Simulation summary

Formula & Symmetry & Case & Functional & Remark & Result \\
\hline
SnPbGe$_{2}$CSi$_{3}$ & Pm, #6 & - & SOGGA & doubtful & DOS near E$_{F}$ (about ±0.4 eV) 0.301 states/eV per atom \\
TaNb$_{2}$V$_{2}$ & Cm, #8 & - & vdW-DF-cx & - & DOS near E$_{F}$ (about ±0.4 eV) 1.496 states/eV per atom \\
Ta3GeAs5 & C2 & - & PBEsol & - & DOS near E$_{F}$ (about ±0.4 eV) 0.495 states/eV per atom; modulus of rigidity (Hill average) 59.27 GPa; Young's modulus E in the Hill approximation 158.0 GPa; maximum zone-centre vibrational frequency of the computational cell 223.5 cm-1; formation energy referenced to the P6222 phases of TaGe$_{2}$ and TaAs$_{2}$ 11.85 meV/atom; Poisson's ratio (Voigt–Reuss–Hill average) 0.333 \\
AuCu & Pmma, #51 & - & WC & - & DOS near E$_{F}$ (about ±0.4 eV) 0.322 states/eV per atom \\
YCo4Sn & Cmmm & - & r2SCAN+rVV10 & - & DOS near E$_{F}$ (about ±0.4 eV) 0.780 states/eV per atom; spin polarisation near the Fermi level -43.42 %; largest local spin magnetic moment μ$_{spin}$ 1.922 μB \\
TaNb5S6 & P-31m & +3% biaxial strain in the (0001) plane, other dimensions held & HSE06 & - & DOS near E$_{F}$ (about ±0.4 eV) 0.522 states/eV per atom; strain energy per atom 34.44 meV/atom; average of the two in-plane principal stresses (tension taken as positive) 11.43 GPa \\
Ruddlesden-Popper Sr$_{3}$Fe$_{2}$O$_{6}$ & - & - & r2SCAN+rVV10 & not the ground state & DOS near E$_{F}$ (about ±0.4 eV) 0.167 states/eV per atom; spin polarisation near the Fermi level -50.64 %; largest local spin magnetic moment μ$_{spin}$ 3.718 μB \\
Ca$_{4}$Mn$_{4}$Sn$_{3}$Ge & I4mm, #107 & - & HSE06 & not the ground state & DOS near E$_{F}$ (about ±0.4 eV) 0.305 states/eV per atom; spin polarisation near the Fermi level -37.61 %; largest local spin magnetic moment μ$_{spin}$ 4.529 μB \\
Mn$_{3}$Fe$_{2}$NiAl$_{6}$ & Cmmm, #65 & - & HSE06 & doubtful: it relaxed to a cell whose proportions differ from the given one's by over 8% & DOS near E$_{F}$ (about ±0.4 eV) 0.258 states/eV per atom; spin polarisation near the Fermi level -36.06 %; largest local spin magnetic moment μ$_{spin}$ 3.963 μB \\
LaCo$_{2}$Ga$_{5}$ & Immm, #71 & - & r2SCAN+rVV10 & - & DOS near E$_{F}$ (about ±0.4 eV) 0.524 states/eV per atom \\
IrSnSe$_{4}$ & P-1, #2 & - & optPBE-vdW & - & DOS near E$_{F}$ (about ±0.4 eV) 0.671 states/eV per atom \\
Ba$_{2}$CdIn & Immm, #71 & - & HSE06 & - & DOS near E$_{F}$ (about ±0.4 eV) 0.629 states/eV per atom \\
MnNi$_{5}$Sn$_{2}$N$_{2}$ & I4/mmm, #139 & - & WC & - & DOS near E$_{F}$ (about ±0.4 eV) 0.570 states/eV per atom; spin polarisation near the Fermi level 11.48 %; largest local spin magnetic moment μ$_{spin}$ 2.743 μB \\
TiV3NiZn & I4/mmm & - & LDA & - & DOS near E$_{F}$ (about ±0.4 eV) 1.072 states/eV per atom \\
SrMgPdSi$_{2}$ & F222, #22 & - & r²SCAN & - & DOS near E$_{F}$ (about ±0.4 eV) 0.331 states/eV per atom \\
MgInGa$_{4}$O$_{8}$ & F-43m, #216 & - & PBEsol & - & DOS near E$_{F}$ (about ±0.4 eV) 0.091 states/eV per atom \\
SrMnRhAs2 & F222 & - & LDA & - & DOS near E$_{F}$ (about ±0.4 eV) 0.637 states/eV per atom; largest local spin magnetic moment μ$_{spin}$ 1.726 μB \\
La$_{2}$TaNb$_{3}$Ir$_{4}$ & C222, #21 & - & PBEsol & - & DOS near E$_{F}$ (about ±0.4 eV) 0.672 states/eV per atom; modulus of rigidity (Hill average) 54.52 GPa; Young's modulus E in the Hill approximation 147.3 GPa; maximum zone-centre vibrational frequency of the computational cell 275.7 cm-1; formation energy referenced to the I4/mmm phases of LaTa$_{2}$Ir$_{2}$ and LaNb$_{2}$Ir$_{2}$ 0.624 meV/atom; Poisson's ratio (Voigt–Reuss–Hill average) 0.351 \\
HfTa2Zr3N6 & P-6m2 & on the lattice of HfTa2Nb3N6 & optB86b-vdW & - & DOS near E$_{F}$ (about ±0.4 eV) 0.352 states/eV per atom \\
MnAl$_{2}$ & P4/mmm, #123 & - & PBEsol & - & DOS near E$_{F}$ (about ±0.4 eV) 0.644 states/eV per atom; spin polarisation near the Fermi level 1.69 %; largest local spin magnetic moment μ$_{spin}$ 1.347 μB \\
MgScCu$_{2}$Ag$_{2}$ & Imm2, #44 & - & PBEsol & - & DOS near E$_{F}$ (about ±0.4 eV) 0.530 states/eV per atom; modulus of rigidity (Hill average) 45.41 GPa; Young's modulus E in the Hill approximation 119.0 GPa; maximum zone-centre vibrational frequency of the computational cell 287.4 cm-1; formation energy referenced to the F-43m phases of MgScCu$_{4}$ and MgScAg$_{4}$ 31.01 meV/atom; Poisson's ratio (Voigt–Reuss–Hill average) 0.310 \\
Pd$_{6}$In$_{3}$Ti$_{2}$Ga & Cmmm, #65 & - & SOGGA11 & - & DOS near E$_{F}$ (about ±0.4 eV) 0.510 states/eV per atom \\
V$_{6}$Mo$_{3}$ZnRu$_{2}$ & Immm, #71 & - & HSE03 & - & DOS near E$_{F}$ (about ±0.4 eV) 0.471 states/eV per atom \\
Ca$_{2}$O$_{2}$Br$_{3}$ & C2/m, #12 & - & optB86b-vdW & - & DOS near E$_{F}$ (about ±0.4 eV) 0.457 states/eV per atom \\